Computed values

grain-boundary Ta in fcc Cu, S11 (332)[1-10] symmetric tilt boundary, one solute atom per 1.20 nm² by RPBE (remark: the same calculation in r2SCAN missed its lab check) => segregation energy from a substitutional site in bulk Cu (negative if bound) (most stable site) -0.30 eV
outward C diffusion at Al<sub>3</sub>Ti(110) (Al-terminated), 1.4 C atoms/nm², from its most stable site up to 2.15 Å deep to that on the surface by BEEF-vdW on rescaled rev-vdW-DF2 geometries (remark: not checked against measurements) => overall barrier (without zero-point energy) 1.49 eV
zinc-blende GaAs, point defect Ta<sub>Ga</sub>, charge +1, spin 1/2, about D2d symmetry, nucleus: Ga with 4 As at 2.44 to 2.48 Å, 4.05 Å from the atom with the most spin, mean of 8 alike by HSE (remark: the isotropic part lacks core polarization) => isotropic ⁶⁹Ga hyperfine coupling a 100 MHz, axial ⁶⁹Ga hyperfine coupling b (A∥ = a + 2b) 4.09 MHz
Pd in place of one Ir atom in the top plane of the stepped Ir(211) surface by RPBE on rescaled rev-vdW-DF2 geometries (remark: the same calculation in rev-vdW-DF2 missed its lab check on pure metals) => substitution energy (Pd taken from solid Pd, Ir returned to solid Ir) -0.61 eV, segregation energy (from the like site 4.6 Å deep, negative if this site is favored) -1.09 eV
polar Pca2₁ phase of Hf<sub>0.5</sub>Zr<sub>0.5</sub>O<sub>2</sub> with 6.25 cat.% Mg and compensating vacancies on 3.12% of O sites, (111) film at -2% biaxial strain, one quasi-random Hf15Zr15Mg2O62 cell, single domain, axis 1 the long one and 3 along the polarization as counted from fluorite by r2SCAN+rVV10 (remark: not checked against measurements) => piezoelectric constant e33 -1.24 C/m², piezoelectric constant e31 -0.35 C/m², piezoelectric constant e32 -1.29 C/m², piezoelectric constant e15 0.02 C/m², piezoelectric constant e24 0.75 C/m²
AlI* → Al* + I* on Al/Rh-terminated RhAl(110) with 7.9 P/nm² preadsorbed, 1.01 nm² cell by harmonic transition-state theory on optB88-vdW//rev-vdW-DF2 (remark: the same calculation in rev-vdW-DF2 missed its lab check on clean surfaces' barriers; the surface itself rearranges; the layer rearranges into a lower form than its reference; the layer has a lower arrangement that the search missed; counts from the reactant's rearranged layer; the search may have missed a lower arrangement of the layer) => log10 of the forward rate constant in s⁻¹ (200 °C) -2.9, log10 of the forward rate constant in s⁻¹ (300 °C) -0.2, log10 of the forward rate constant in s⁻¹ (400 °C) 1.6
4H-SiC [P63mc], Pt on Si's site, 4H polytype, charge -1, spin 3/2, on the hexagonal site of Si, about C3v symmetry, nucleus: Pt with 4 C at 2.07 to 2.09 Å, part of the defect and with the most spin by r2SCAN on HSE06 geometries (remark: transition-metal guests' couplings missed their lab check; much of the isotropic part may be the PAW potential's error; the orbital term is left out, and may be large; in a test radical the isotropic part was over 25% off the all-electron value) => isotropic ¹⁹⁵Pt hyperfine coupling a -407 MHz
polar orthorhombic HfO<sub>2</sub> [Pca2<sub>1</sub>], La<sub>Hf</sub>-Y<sub>Hf</sub> pair, charge -1, spin 1/2, about C1 symmetry, nucleus: O with 1 O at 2.12 Å, 3 Hf at 2.18 to 2.23 Å and 1 Y at 2.40 Å, 2.12 Å from the atom with the most spin by DD-PBE0 on HSE06 geometries (remark: this charge is never the stable one; the electron may be partly the host's own) => isotropic ¹⁷O hyperfine coupling a -61.9 MHz, axial ¹⁷O hyperfine coupling b (A∥ = a + 2b) -58.8 MHz, quadrupole coupling eQVzz/h of ¹⁷O -5.67 MHz, net spin on the atom (in its Voronoi cell) 0.357 electrons
SiH<sub>3</sub>SiHSiH<sub>3</sub>(ads) on CoSi(100) (Co/Si-terminated, precovered with Cp at 1.9 × 10¹⁴ cm⁻²), 1.56 nm² cell by rev-vdW-DF2 => net Bader charge on the adsorbate -0.05 e, work function change on adsorption 0.15 eV, highest harmonic wavenumber of the adsorbate 2108 cm-1
SiBr<sub>3</sub>I/HfSi(210) adsorption system (Si-terminated surface, crystal axes chosen so that b < c < a) by detailed balance with unit sticking on optB88-vdW//rev-vdW-DF2 (remark: the same calculation in rev-vdW-DF2 missed its lab check on binding energies; an adsorbate has partly split; a pose with a barely broken bond is lower; some starts fell apart, so it may be short-lived) => log10 of the desorption rate constant in s⁻¹ (200 °C) -11.8, log10 of the desorption rate constant in s⁻¹ (300 °C) -7.0, log10 of the desorption rate constant in s⁻¹ (400 °C) -3.7
zinc-blende CdTe [F-43m], point defect P<sub>Te</sub>, charge -1, Td symmetry, local vibrational mode: the only one, 3-fold degenerate by HSE06 at r2SCAN's lattice => harmonic wavenumber (64-site cell, one k-point) 306 cm-1
cubic ZrC [Fm-3m], V_C–O complex, O next to 6 Zr by r²SCAN => vibrational energy ħω of O in the fixed host (lowest of three modes) 44 meV, vibrational energy ħω of O in the fixed host (middle of three modes) 44 meV, vibrational energy ħω of O in the fixed host (highest of three modes) 44 meV
unmodified AlN (10-10) surface, ordered monolayer of the carboxylic acid C12H24O3 (R-COOH → RCOO* + H*, R = 11-hydroxyundecyl, H* on a surface anion), 4.32 molecules per nm², 2 per cell by rev-vdW-DF2 => number of gauche bonds in the tails 0 per cell, mean number of bonds to the surface 1.5 per molecule, mean bond length from the molecule's O to the surface's Al 1.84 Å
amorphous indium zinc oxide with an atomic In:Zn ratio of 2:1, O atom (bonded to 2 In and 2 Zn at 1.96 to 2.30 Å), defect-free, quenched sample 8 by HSE06 on r2SCAN geometries (remark: such values missed their lab check; a learned potential made the glass) => quadrupole coupling C_Q of ¹⁷O 1.97 MHz
amorphous indium zinc oxide with an atomic In:Zn ratio of 1:2, O atom (neighbours Zn at 2.04 Å (which has 4 O), Zn at 2.08 Å (4 O), In at 2.19 Å (4 O), In at 2.20 Å (6 O); 2.49 Å from the defect) at an O vacancy (charge +2; the missing O was bonded to 4 In; nearest metals In at 2.4 Å, In at 2.4 Å, In at 2.5 Å, In at 2.7 Å and Zn at 3.0 Å), 1 eV broadening, energy scale calibrated to ZnO's measured peak by r2SCAN with half a core hole (remark: not checked against measurements; a learned potential made the glass; the structure isn't a minimum in HSE06) => peak cross-section of the O K-edge absorption (1st of 2 peaks) 1.20 Mb, peak cross-section of the O K-edge absorption (2nd of 2 peaks) 0.79 Mb
beta-Ga<sub>2</sub>O<sub>3</sub> [C2/m], point defect Mo<sub>Ga</sub>, charge +2, spin 1/2, on the Ga site with 6 O at a mean 2.00 Å, about Cs symmetry, nucleus: O with 2 Ga at 1.89 to 2.07 Å and 1 Mo at 1.91 Å, 1.91 Å from the atom with the most spin, mean of 2 alike by r2SCAN on HSE06 geometries => quadrupole coupling eQVzz/h of ¹⁷O -1.95 MHz, net spin on the atom (in its Voronoi cell) 0.043 electrons
the reaction NiCl2* → NiCl* + Cl* on Al/Ni-terminated NiAl(110) precovered with 12.8 Al per nm², 0.94 nm² cell by r2SCAN+rVV10//rev-vdW-DF2 (remark: the same calculation in rev-vdW-DF2 missed its lab check on clean surfaces' barriers; it may split as it lands) => activation barrier from the adsorbed reactant 0.67 eV
Ti<sub>3</sub>AlC(001)–amorphous HfO<sub>2</sub>–Ti<sub>3</sub>AlC(001) junction, O atom (bonded to 4 Hf at 2.09 to 2.49 Å; 3.9 Å from the defect's centre; 4.2 Å into the amorphous HfO2 from the electrode's outer plane) at interstitial O (1.2 Å outside the electrode's outer plane) in a stack by PBEsol ΔSCF on r2SCAN geometries (remark: atoms' shifts narrowly missed their lab check; one small model of the interface; includes a wider rearrangement of the stack; the stack's own moments are left out; the shift's zero is unsure by a few tenths of an eV) => core-level O 1s binding-energy shift (relative to the mean line 3 to 5.5 Å from the metal in the amorphous HfO2 without the defect) 0.13 eV, initial-state part of the O 1s shift (relative to the mean line 3 to 5.5 Å from the metal in the amorphous HfO2 without the defect) 0.13 eV, final-state (screening) part of the O 1s shift (relative to the mean line 3 to 5.5 Å from the metal in the amorphous HfO2 without the defect) 0.00 eV
substitutional W on an Zn site with added H near the amorphous HfO<sub>2</sub>/amorphous InGaZn<sub>4</sub>O<sub>7</sub> interface, 0.3 Å into the amorphous HfO2 from interface 1 by TASK (remark: one site in one model; one charge is only metastable; the glass itself may hold the carrier; includes a wider rearrangement of the stack; the same calculation in HSE06 missed its lab check) => transition level above valence band of amorphous InGaZn4O7 (+3/+2) 2.79 eV
HfZrO<sub>4</sub> [Pc], point defect Mn<sub>Hf</sub>, polar orthorhombic phase, Hf and Zr in alternate (001) planes, charge -2, spin 5/2, about C1 symmetry, nucleus: Mn with 6 O at 2.09 to 2.34 Å, part of the defect and with the most spin by PBEsol on HSE06 geometries => net spin on the atom (in its Voronoi cell) 4.526 electrons
wurtzite ZnO, point defect Br<sub>O</sub>, charge +1, no free-carrier scattering, 1e20 defects/cm³ by r2SCAN + T-matrix and Boltzmann transport (remark: this method missed its lab check on dopants that give free carriers; the defect's scattering is probably a little low; the longest shear waves are probably too slow) => mean phonon-defect scattering rate (0.5 THz) 0.026 ns⁻¹, mean phonon-defect scattering rate (1 THz) 0.61 ns⁻¹
uncovered (0001) face of ruthenium, band of the in-plane vibration of H bonded to three Ru (mixed with the up-and-down vibration of H bonded to three Ru; the higher in wavenumber of 2 such; one mode per cell) at the reacting site before the step SiH3* → SiH2* + H* (earlier: SiH4 dissociates at its bond to H), 1.0 nm² cell by GGA-PBEsol (remark: such values missed their lab check in r2SCAN+rVV10; other bonds also changed, which the equation doesn't show) => harmonic wavenumber 784 cm-1
2×1-reconstructed Ge(001), otherwise H-terminated, reaction SiH2Cl* + H* → SiH2* + HCl(g) (elimination from an adsorbed fragment; the group's Cl leaves with the other site's H) at the two atoms of one dimer (Ge-SiH2Cl and Ge-H), 2.56 nm² cell by rev-vdW-DF2//r2SCAN+rVV10 (remark: not checked against measurements; the path's product lies well above the lowest) => reaction energy (to the separated products) 2.29 eV, reaction energy (to the adsorbed products, before desorption) 2.08 eV, desorption energy of the gaseous product 0.21 eV
uncovered (111) face of aluminum, B atom (in B2H5; bonded to 3 H and B, and to Al of the surface) of the adsorbed product of the step B2H6 → H* + B2H5* (B2H6 dissociates at its B-H bond), coverage 0.91 per nm² by r2SCAN ΔSCF on r2SCAN+rVV10 geometries (remark: its lab check passed, but had no case like this; the product may have lower forms) => core-level B 1s binding energy (from the Fermi level, calibrated to one measured line) 189.12 eV
Al(acac)(CH<sub>3</sub>)<sub>2</sub>/Pt(111), acac: acetylacetonate by r2SCAN+rVV10//rev-vdW-DF2 (remark: the same calculation in rev-vdW-DF2 missed its lab check on binding energies; a bond is so stretched that an adsorbate may be little more than its pieces; some starts fell apart, so it may be short-lived) => harmonic free energy of adsorption at 10 Pa (200 °C) -0.76 eV, harmonic free energy of adsorption at 10 Pa (300 °C) -0.43 eV, harmonic free energy of adsorption at 10 Pa (400 °C) -0.11 eV
hydroxylated α-cristobalite SiO<sub>2</sub>(101) (single silanols, 4.9 OH/nm²), band of the O-H stretch of weakly hydrogen-bonded OH bonded to Si (the lower in wavenumber of 2 such; 2 modes per cell) at the reacting site before the step O-H* + SiMe3Cl → O-SiMe2Cl* + CH4, 1.6 nm² cell by r2SCAN+rVV10 => mean length of the stretching bonds 0.968 Å, Cartesian force constant between the bond's two atoms (along the bond) 47.1 eV/Å², hydrogen-bond length from H to O 2.30 Å
clean Ni(111) single-crystal surface, ordered monolayer of the carboxylic acid C12H25NO2 (R-COOH → RCOO* + ½ H2, R = 11-aminoundecyl), 3.85 molecules per nm², 1 per cell by BEEF-vdW on rev-vdW-DF2 geometries (remark: this kind of calculation missed its lab check; such changes were mostly too negative) => change in work function on coating -1.77 eV
antipolar orthorhombic (Pbca) ZrO2 with N on 1.56% of the anion sites and Cl on 1.56% of the anion sites, stress-free, Zr32O62NCl cell by r2SCAN+rVV10 (remark: not checked against measurements) => energy relative to the polar Pca21 phase -14.2 meV per formula unit
clean (001)-oriented C54 TiSi<sub>2</sub> surface, surface Ti atom (bonded to 6 Si, and to O of the adsorbate; level with the adsorbate-free surface's top heavy atom) beside reacted SOCl2 (split into S (on Si and Ti), O (on Si and Ti) and 2 × Cl (on Ti)), coverage 0.64 per nm² by PBEsol ΔSCF on r2SCAN+rVV10 geometries (remark: its lab check passed, but had no case like this; the thin slab distorts; the surface is metastable, as it has a lower form; its calibration, in a metal, may not carry over; other products may be lower) => core-level Ti 2p3/2 binding energy (from the Fermi level, calibrated to one measured line) 454.14 eV
h-BN [P63/mmc], C on B's site next to interstitial H, at the measured lattice, charge +1, spin 1/2, about C3v symmetry, nucleus: B with 3 N at 1.44 to 1.47 Å, 2.37 Å from the atom with the most spin, mean of 3 alike by HSE (remark: this charge is never the stable one; in a test radical the isotropic part was over 25% off the all-electron value) => isotropic ¹¹B hyperfine coupling a -2.79 MHz, axial ¹¹B hyperfine coupling b (A∥ = a + 2b) 0.75 MHz
Si(100)-(2×1), with one OH and one H on each dimer, and every OH on the same side of the row, F atom (bonded to Si of the surface; one of 2 alike) of reacted SF4 (split into F2S (with no bond to the surface) and 2 × F (on Si)), coverage 0.85 per nm² by HSE06 ΔSCF on r2SCAN+rVV10 geometries (remark: not checked against measurements; the surface is metastable, as it has a lower form; other products may be lower) => core-level F 1s binding-energy shift (relative to F bonded to S in gaseous SF4, a mean over 4 such atoms) -3.66 eV
cubic InAs [F-43m], in shear on (001) along [100], other stresses relaxed by GGA-PBEsol => true shear stress (at 21% shear strain) 6.60 GPa, true shear stress (at 24.5% shear strain) 7.06 GPa, true shear stress (at 26.9% shear strain) 7.17 GPa, true shear stress (at 28% shear strain) 7.15 GPa, true shear stress (at 28.9% shear strain) 7.09 GPa, true shear stress (at 29.8% shear strain) 6.83 GPa